Calculated properties

According to RPBE, the (010) surface of Th2Co2In in Cmmm (remark: on the Th side of (010), next to Co and Th) has a barrier to splitting adsorbed N2 in RPBE of 0.64 eV, a barrier to splitting gaseous N2 in RPBE of 0.25 eV and an energy of N2's fragments side by side in RPBE of -2.34 eV.
At the RPBE level, the La3Ge2Si(010) surface in Cmcm (remark: on (010), next to La and Si) shows a barrier to splitting adsorbed N2 in RPBE of 0.36 eV, a transition-state energy for splitting N2 in RPBE of -0.06 eV and an energy of N2's fragments side by side in RPBE of -1.92 eV.
At the RPBE level, the Mn2Fe7Si3(010) surface in Cmcm (remark: on (010), next to Fe and Mn) shows a barrier to splitting adsorbed N2 in RPBE of 1.11 eV, a barrier to splitting gaseous N2 in RPBE of 0.75 eV and a transition-state energy for splitting N2 in RPBE of 0.75 eV.
At the RPBE level, the YCo4B(10-10) surface in P6/mmm (remark: on the YCo side of (10−10), next to Co and Y) shows a barrier to splitting adsorbed N2 in RPBE of 1.09 eV, a transition-state energy for splitting N2 in RPBE of -0.18 eV and an energy of N2's fragments side by side in RPBE of -1.63 eV.
According to RPBE, the Sc2Co3Ga(11-20) surface in P-3m1 (remark: on (11−20), next to Co and Sc) has a barrier to splitting adsorbed N2 in RPBE of 0.98 eV, a transition-state energy for splitting N2 in RPBE of -0.16 eV and an energy of N2's fragments side by side in RPBE of -2.21 eV.
According to RPBE, the (0001) surface of Zr3Ru4Bi in R-3m (remark: on the Ru side of (0001), next to Ru and Zr) has a barrier to splitting adsorbed N2 in RPBE of 0.65 eV, an energy of N2's fragments side by side in RPBE of -1.46 eV and a transition-state energy for splitting N2 in RPBE of -0.28 eV.
According to RPBE, the (010) surface of Mg3MnCo4Ni in Imma (remark: on the Mn side of (010), next to Co and Mn) has a barrier to splitting adsorbed N2 in RPBE of 1.35 eV and a transition-state energy for splitting N2 in RPBE of 0.89 eV.